Calculated properties

amorphous In-Ga-Zn oxide (In:Ga:Zn = 4:2:3), Zn atom (bonded to 4 O; 4.00 Å from the defect) at interstitial H (charge +1; as a hydroxyl; nearest metals In at 2.6 Å, In at 2.7 Å, In at 2.8 Å, In at 2.9 Å and Ga at 3.1 Å) by r²SCAN (remark: not checked against measurements; a learned potential made the glass; without the cell's charged background, about 0.2 eV higher per unit of positive charge; with the core hole its sign may differ) -> Zn 1s BE shift (initial state only) vs. mean Zn BE of the defect-free film 0.14 eV, initial-state zinc 1s core-electron binding energy minus that of the same atom without the defect 0.03 eV
initially bare α-Al2O3(0001), after replacing 2.9 O per nm² by 2 Br each, 1.37 nm² cell by r2SCAN+rVV10 (remark: a rebuilt layer, which a real surface needn't reach) -> highest occupied state of the slab's upper half relative to the vacuum level -6.96 eV, local LUMO energy in the slab's upper half (vacuum level as zero) -2.77 eV
fluorinated monoclinic HfO2(-111), with 18.3 F per nm², surface Hf atom (bonded to 4 F and 4 O; 2.2 Å below the adsorbate-free surface's top heavy atom) beside intact adsorbed SiH2(NHtBu)2, coverage 0.76 per nm² by HSE06 ΔSCF on r2SCAN+rVV10 geometries (remark: its lab check passed, but had no case like this; the surface is metastable, as it has a lower form; a bond of the surface opens; less sure, as electrons probably drifted into a level that the hole pulls down; less sure for a transition metal in a compound) -> Hf 4f7/2 core-level shift with respect to the substrate line 1.03 eV
α-cristobalite SiO$_2$(101) with a single-silanol density of 4.9 nm⁻², band of the O-H stretch of weakly hydrogen-bonded OH bonded to Si (the higher in wavenumber of 2 such; 2 modes per cell) at the reacting site before the step Ru(chd)(CO)3 → Ru(chd)(CO)2* + CO (chd = 1,3-cyclohexadiene), A$_{cell}$ = 1.6 nm² by r2SCAN+rVV10 (remark: such values missed their lab check in r2SCAN+rVV10) -> intensity-weighted band centre (harmonic) 3773 cm-1, ω$_{harm}$ (D in place of H) 2748 cm-1